| compound | space group | case | method | remark | result |
|---|---|---|---|---|---|
| α-quartz silicon(IV) oxide | - | interstitial Ir atom, charge 0, spin 1/2, about C1 symmetry, nucleus: Si with 4 O at 1.64 to 2.03 Å and 1 Ir at 2.25 Å, 2.25 Å from the atom with the most spin | r2SCAN on HSE06 geometries | the isotropic part lacks core polarization | isotropic ²⁹Si hyperfine coupling a 31.9 MHz; axial ²⁹Si hyperfine coupling b (A∥ = a + 2b) 0.75 MHz |
| untwisted (0°) bilayer GaS under in-plane interlayer translation from AbbA BccB to AbbA CaaC | - | vertical pressure Pz = 2 GPa, site labels in bottom-up order, uppercase anions | LDA | not checked against measurements | lattice constant (fixed at the lone layer's) 3.532 Å; change in the electrostatic potential step (vacuum above minus below) 79.5 mV; switchable 2D polarization (half the magnitude of the change in the vertical dipole per area) 0.352 pC/m; sliding barrier 30.02 meV per unit cell; sliding barrier per area 2.778 meV/Å²; peak interlayer shear stress 686 MPa |
| tantalum(III) nitride (TaN) | P-62m | Na impurity, Δμi ≤ 0 and vacancy E_f ≥ 0 as the only bounds on the rich limits, no limits from other compounds | optB86b-vdW on r2SCAN geometries | not checked against measurements; may not be converged with the cell's size; this route is in doubt | equilibrium activation energy of diffusion as an interstitial, from its most stable site (Ta-rich) 8.93 eV; equilibrium activation energy of diffusion as an interstitial, from its most stable site (N-rich) 11.61 eV |
| 4H-carborundum | - | substitutional Bi on the C site, at the 2b Wyckoff position, CN = 4 (Si), d_avg = 1.88 Å, growth conditions most favourable for incorporation, Δμ(Bi) = 0 eV, Δμ(C) = -0.59 eV, zero = pure element | r2SCAN with HSE06 band edges | not converged with the cell's size; the defect may not keep this charge in a larger cell; an unsure finite-size correction; not checked against measurements | formation energy with Fermi level at valence band top (charge +4) 6.98 eV |
| Mg dissolved interstitially in a-SiCN:H with 21% H | - | Fermi level at the middle of the band gap | r2SCAN | not checked against measurements; the glass is a bond-switching model; no lower charge was tried; the guest binds to a flaw of the glass in some cells | most stable charge state 0.00 e |
| indium gallium zinc oxide (InGaZnO4) | - | recoil event initiated on the oxygen sublattice, layered, Ga/Zn-ordered structure, axes b < a < c, bonded to 3 In and 1 Zn, 182-atom cell at 0 K, kicked along [0.54 -0.85 1], 38° from pointing at a bonded neighbour, on a line that passes 0.7 Å from the O atom 4.7 Å ahead, one trajectory after a recoil of 18.8 eV | r2SCAN molecular dynamics | - | number of vacant Ga sites left 0.00; number of vacant In sites left 0.00; number of vacant O sites left 1; number of vacant Zn sites left 0.00; number of atoms left out of place (interstitial, shifted or on another element's site) 1; number of atoms that took a like atom's site 0.00 |
| In-Zn-O in the amorphous phase (In:Zn at. ratio 1:3) | - | Zn atom (bonded to 4 O; 2.95 Å from the defect) at an O vacancy holding one H (charge +1; as H on metal; the missing O was bonded to 4 Zn; nearest metals Zn at 1.9 Å, Zn at 2.0 Å, Zn at 2.0 Å, Zn at 3.0 Å and Zn at 3.5 Å) | r2SCAN | not checked against measurements; a learned potential made the glass; without the cell's charged background, about 0.2 eV higher per unit of positive charge; with the core hole its sign may differ | initial-state Zn 1s binding-energy shift (relative to its element's mean in the defect-free film) 0.23 eV; initial-state Zn 1s binding-energy shift (relative to the same atom without the defect) 0.43 eV |
| yttrium aluminum garnet (Y3Al5O12) | - | substitutional Br on the O site | HSE06 | - | distance from the Br atom to its nearest neighbour, O (charge +5) 1.74 Å; displacement of the Br atom from the lattice site (charge +5) 1.09 Å; distance from the Br atom to its nearest neighbour, O (charge +3) 1.82 Å; displacement of the Br atom from the lattice site (charge +3) 0.81 Å; distance from the Br atom to its nearest neighbour, Al (charge +2) 2.48 Å; displacement of the Br atom from the lattice site (charge +2) 0.58 Å |
| ruthenium monoaluminide (RuAl) | Pm-3m | neutral Ru monovacancy, Δμi ≤ 0 and vacancy E_f ≥ 0 as the only bounds on the rich limits, no limits from other compounds | optB86b-vdW on r2SCAN geometries | not checked against measurements | formation energy (Ru-rich) 1.69 eV; formation energy (Al-rich) 0.44 eV |
| ditungsten nitride (W2N) | I4_1/amd | freestanding nanowire (growth direction [001], diameter 0.48 nm), 12-atom W8N4 repeat unit, axial transport at 300 K | r2SCAN | not checked against measurements; magnetic here, unlike the bulk, perhaps spuriously; functionals differ widely on its moments; another spin state competes | ballistic conductance (Fermi level shifted by -0.2 eV) 0.742 G₀; ballistic conductance (Fermi level shifted by -0.1 eV) 0.286 G₀; ballistic conductance (Fermi level shifted by +0.1 eV) 0.842 G₀; ballistic conductance (Fermi level shifted by +0.2 eV) 1.70 G₀ |
| bulk GaP (F-43m) in which Si substitutes for 6.25% of the P (N_Si = 1.5×10²¹ cm⁻³) | - | neutral dopants on a regular lattice, r2SCAN cell of the dopant-free crystal, SOC off | LAK on r2SCAN geometries | not checked against measurements; the mass is rough, as the band is strongly mixed | band velocity relative to the undoped band's (corrected for the array's band folding, at the Fermi surface) 1.02 |
| InAlP2:Zn (P-4m2, 12.5% of Al sites, [Zn] = 1.4×10²¹ cm⁻³) | - | atomically ordered alloy, neutral dopants on a regular lattice, r2SCAN cell of the dopant-free crystal, SOC off | HSE06 on r2SCAN geometries | not checked against measurements | shift of the valence band edge on doping (aligned at the host's cores) 0.146 eV; spectral weight kept by the valence band edge 96 %; share of the valence band edge on Zn 2.1 %; shift of the conduction band edge on doping (aligned at the host's cores) 0.115 eV; spectral weight kept by the conduction band edge 98 %; share of the conduction band edge on Zn 1.8 % |